Simulation summary

When Ti2Nb2VFe (space group C2/m) is calculated with r2SCAN, the mean V–neighbor distance (12 nearest neighbors) is 2.797 Å and the mean Nb–neighbor distance (12 nearest neighbors) is 2.799 Å.

We ran r2SCAN on Nb2VAl3 (space group C2/m) and found that its mean V–neighbor distance (12 nearest neighbors) is 2.805 Å and its mean Nb–neighbor distance (12 nearest neighbors) is 2.833 Å.